{"formula": "bilayer CdI2 (parallel stacking) sliding AbC AbC to AbC BcA", "case": "stacking order: bottom → top, anions: uppercase", "xc": "optB86b-vdW", "remark": "not checked against measurements", "in-plane lattice constant held at the single-layer value [Å]": 4.231}